[r2SCAN with spin–orbit coupling] zinc-blende ZnSe (#216), n-type carriers: highest power factor over relaxation time (300 K) = 1.4 ×10¹⁰ W/(m K² s), highest power factor over relaxation time (600 K) = 3.9 ×10¹⁰ W/(m K² s), highest power factor over relaxation time (900 K) = 6.9 ×10¹⁰ W/(m K² s)
[r2SCAN with spin–orbit coupling] AgZnPS₄ (#33), n-type carriers: highest power factor over relaxation time (300 K) = 10 ×10¹⁰ W/(m K² s), highest power factor over relaxation time (600 K) = 24 ×10¹⁰ W/(m K² s), highest power factor over relaxation time (900 K) = 31 ×10¹⁰ W/(m K² s)
[HSE06 with spin–orbit coupling] BaAs₂F₈ (#12), holes: highest power factor over relaxation time (300 K) = 11 ×10¹⁰ W/(m K² s), highest power factor over relaxation time (600 K) = 15 ×10¹⁰ W/(m K² s), highest power factor over relaxation time (900 K) = 16 ×10¹⁰ W/(m K² s)
[HSE06 with spin–orbit coupling] Ge₂TeS₂ (#9), holes: highest power factor over relaxation time (with a coefficient of at least 100 microvolt per K, 300 K) = 8.6 ×10¹⁰ W/(m K² s)
[HSE06 with spin–orbit coupling] Sr₄N₂S (#63), n-type carriers: highest power factor over relaxation time (300 K) = 2.2 ×10¹⁰ W/(m K² s), highest power factor over relaxation time (600 K) = 5.7 ×10¹⁰ W/(m K² s), highest power factor over relaxation time (900 K) = 9.9 ×10¹⁰ W/(m K² s)
[r2SCAN with spin–orbit coupling] Ag₂MgSiS₄ (#121), n-type carriers: highest power factor over relaxation time (300 K) = 2.1 ×10¹⁰ W/(m K² s), highest power factor over relaxation time (600 K) = 5.6 ×10¹⁰ W/(m K² s), highest power factor over relaxation time (900 K) = 10 ×10¹⁰ W/(m K² s)
[r2SCAN with spin–orbit coupling] RhSbSe (#198), holes (remark: The undoped crystal's own electrons and holes change the coefficient by 10 μV/K or more up to 10¹⁹ per cm³ at 900 K, and the second set's often at heavier doping and lower temperature too. Those values hang on the gap, and on giving electrons and holes the same relaxation time. r2SCAN usually makes a gap too narrow. HSE06 gives these bands a gap of 1.13 eV): highest power factor over relaxation time (300 K) = 25 ×10¹⁰ W/(m K² s), highest power factor over relaxation time (600 K) = 59 ×10¹⁰ W/(m K² s), highest power factor over relaxation time (900 K) = 80 ×10¹⁰ W/(m K² s)
[HSE06 with spin–orbit coupling] ordered Cd₀.₅Zn₀.₅Se₀.₅S₀.₅ (#156), holes: highest power factor over relaxation time (with a coefficient of at least 100 microvolt per K, 300 K) = 5.6 ×10¹⁰ W/(m K² s), highest power factor over relaxation time (with a coefficient of at least 100 microvolt per K, 600 K) = 20 ×10¹⁰ W/(m K² s)
[r2SCAN with spin–orbit coupling] Ca₂BiGaO₆ (#14), holes: highest power factor over relaxation time (300 K) = 13 ×10¹⁰ W/(m K² s), highest power factor over relaxation time (600 K) = 19 ×10¹⁰ W/(m K² s), highest power factor over relaxation time (900 K) = 20 ×10¹⁰ W/(m K² s)
[HSE06 with spin–orbit coupling] SrBiO₂(NO₃) (#8), holes: highest power factor over relaxation time (300 K) = 5.9 ×10¹⁰ W/(m K² s), highest power factor over relaxation time (600 K) = 14 ×10¹⁰ W/(m K² s), highest power factor over relaxation time (900 K) = 19 ×10¹⁰ W/(m K² s)
[r2SCAN with spin–orbit coupling] ordered CuGa₀.₅Al₀.₅SeS (#5), holes: highest power factor over relaxation time (300 K) = 15 ×10¹⁰ W/(m K² s), highest power factor over relaxation time (600 K) = 43 ×10¹⁰ W/(m K² s), highest power factor over relaxation time (900 K) = 59 ×10¹⁰ W/(m K² s)
[r2SCAN with spin–orbit coupling] RhSb2 (P21/c), holes (remark: The undoped crystal's own electrons and holes change the coefficient by 10 μV/K or more up to 10¹⁹ per cm³ at 300 K, up to 10²⁰ at 600 K and up to 10²⁰ at 900 K, and the second set's often at heavier doping and lower temperature too. Those values, of which some even have their sign reversed, hang on the gap, and on giving electrons and holes the same relaxation time. HSE06 gives these bands a gap of 0.14 eV): highest power factor over relaxation time (300 K) = 13 ×10¹⁰ W/(m K² s), highest power factor over relaxation time (600 K) = 39 ×10¹⁰ W/(m K² s), highest power factor over relaxation time (900 K) = 63 ×10¹⁰ W/(m K² s)